{"formula": "Mg0.109Pb0.891S", "sg": "No. 225", "case": "random-alloy phase", "xc": "r2SCAN+rVV10", "average Pb–S nearest-neighbor distance [angstrom]": 2.97, "average Mg–S nearest-neighbor distance [angstrom]": 2.73}
{"formula": "Ga0.511In0.489As", "sg": "No. 216", "case": "random-alloy phase", "xc": "r2SCAN+rVV10", "average In–As nearest-neighbor distance [angstrom]": 2.61, "average Ga–As nearest-neighbor distance [angstrom]": 2.47}
{"formula": "Al0.633Rh0.367P", "sg": "F-43m", "case": "random alloy", "xc": "r2SCAN", "average Al–P nearest-neighbor distance [angstrom]": 2.37, "average Rh–P nearest-neighbor distance [angstrom]": 2.28}
{"formula": "Sn0.514Pb0.486Te", "sg": "No. 225", "case": "random-alloy phase", "xc": "r2SCAN+rVV10", "average Pb–Te nearest-neighbor distance [angstrom]": 3.23, "average Sn–Te nearest-neighbor distance [angstrom]": 3.19}
{"formula": "MgAl1.5V0.5O4", "sg": "No. 141", "case": "random-alloy phase", "xc": "r2SCAN+U", "average V–O nearest-neighbor distance [angstrom]": 2.02, "average Al–O nearest-neighbor distance [angstrom]": 1.92}
{"formula": "Lu0.75Sc0.25Ag4", "sg": "I4/m", "case": "random alloy", "xc": "r2SCAN", "average Lu–Ag nearest-neighbor distance [angstrom]": 2.98, "average Sc–Ag nearest-neighbor distance [angstrom]": 2.95}
{"formula": "Fe0.5In0.5PO4", "sg": "Cmcm", "case": "random alloy", "xc": "r2SCAN+U", "average Fe–O nearest-neighbor distance [angstrom]": 2.05, "average In–O nearest-neighbor distance [angstrom]": 2.16}
{"formula": "LaRh0.5Ti0.5O3", "sg": "No. 62", "case": "random-alloy phase", "xc": "r2SCAN+U", "average Ti–O nearest-neighbor distance [angstrom]": 1.98, "average Rh–O nearest-neighbor distance [angstrom]": 2.17}
{"formula": "Ni0.5Zn0.5TiO3", "sg": "R-3", "case": "random alloy", "xc": "r2SCAN+U", "average Ni–O nearest-neighbor distance [angstrom]": 2.08, "average Zn–O nearest-neighbor distance [angstrom]": 2.12}
{"formula": "YP0.25Cr0.75O4", "sg": "No. 98", "case": "random-alloy phase", "xc": "r2SCAN+U", "average Cr–O nearest-neighbor distance [angstrom]": 1.69, "average P–O nearest-neighbor distance [angstrom]": 1.55}
{"formula": "ZnCrFeO4", "sg": "Fd-3m", "case": "random alloy", "xc": "r2SCAN+U", "average Cr–O nearest-neighbor distance [angstrom]": 2.00, "average Fe–O nearest-neighbor distance [angstrom]": 2.03}
{"formula": "Sr2V0.75Ti0.25O4", "sg": "No. 139", "case": "random-alloy phase", "xc": "r2SCAN+U", "average V–O nearest-neighbor distance [angstrom]": 1.94, "average Ti–O nearest-neighbor distance [angstrom]": 1.96}
{"formula": "AlAs0.508P0.492", "sg": "No. 216", "case": "random-alloy phase", "xc": "r2SCAN", "average Al–P nearest-neighbor distance [angstrom]": 2.38, "average Al–As nearest-neighbor distance [angstrom]": 2.45}
{"formula": "Cu0.25Ga0.75N", "sg": "No. 186", "case": "random-alloy phase", "xc": "r2SCAN", "average Ga–N nearest-neighbor distance [angstrom]": 1.94, "average Cu–N nearest-neighbor distance [angstrom]": 1.96}
{"formula": "In0.2Lu1.8Si2O7", "sg": "No. 12", "case": "random-alloy phase", "xc": "r2SCAN", "average Lu–O nearest-neighbor distance [angstrom]": 2.22, "average In–O nearest-neighbor distance [angstrom]": 2.19}
{"formula": "GeSe0.938Te0.062", "sg": "Pnma", "case": "random alloy", "xc": "r2SCAN+rVV10", "average Ge–Se nearest-neighbor distance [angstrom]": 2.56, "average Ge–Te nearest-neighbor distance [angstrom]": 2.74}
{"formula": "Zr3Ge0.5As0.5", "sg": "No. 86", "case": "random-alloy phase", "xc": "r2SCAN", "average Zr–Ge nearest-neighbor distance [angstrom]": 2.84, "average Zr–As nearest-neighbor distance [angstrom]": 2.84}
{"formula": "Pd4S0.25Se0.75", "sg": "No. 114", "case": "random-alloy phase", "xc": "r2SCAN", "average Pd–S nearest-neighbor distance [angstrom]": 2.42, "average Pd–Se nearest-neighbor distance [angstrom]": 2.49}
{"formula": "ZrSe0.75S2.25", "sg": "P21/m", "case": "random alloy", "xc": "r2SCAN+rVV10", "average Zr–Se nearest-neighbor distance [angstrom]": 2.76, "average Zr–S nearest-neighbor distance [angstrom]": 2.68, "average Se–Se nearest-neighbor distance [angstrom]": 2.34, "average Se–S nearest-neighbor distance [angstrom]": 2.21, "average S–S nearest-neighbor distance [angstrom]": 2.07}
{"formula": "Nb0.062Hf0.938O2", "sg": "No. 14", "case": "random-alloy phase", "xc": "r2SCAN", "average Hf–O nearest-neighbor distance [angstrom]": 2.14, "average Nb–O nearest-neighbor distance [angstrom]": 2.13}
{"formula": "La3Ni3RhGe4", "sg": "No. 71", "case": "random-alloy phase", "xc": "r2SCAN", "average Ni–Ge nearest-neighbor distance [angstrom]": 2.40, "average Rh–Ge nearest-neighbor distance [angstrom]": 2.50}
{"formula": "ScTa0.25Nb0.75O4", "sg": "No. 13", "case": "random-alloy phase", "xc": "r2SCAN", "average Nb–O nearest-neighbor distance [angstrom]": 2.01, "average Ta–O nearest-neighbor distance [angstrom]": 2.00}
{"formula": "Au0.254Rh0.746", "sg": "Fm-3m", "case": "random alloy", "xc": "r2SCAN", "average Au–Au nearest-neighbor distance [angstrom]": 2.78, "average Au–Rh nearest-neighbor distance [angstrom]": 2.78, "average Rh–Rh nearest-neighbor distance [angstrom]": 2.72}
{"formula": "PbTe0.743Se0.257", "sg": "Fm-3m", "case": "random alloy", "xc": "r2SCAN+rVV10", "average Pb–Te nearest-neighbor distance [angstrom]": 3.23, "average Pb–Se nearest-neighbor distance [angstrom]": 3.12}